Ta2AlC (P63/mmc), Ti migration by the interstitial mechanism by DFT (r2SCAN) -> magnetic moment of Ti at the transition state 0.68 μB, relaxation volume at the saddle point 16.6 Å3, shortest Ti-Al interatomic distance at the saddle point 2.50 angstrom, shortest Ti-Ta interatomic distance at the saddle point 2.65 angstrom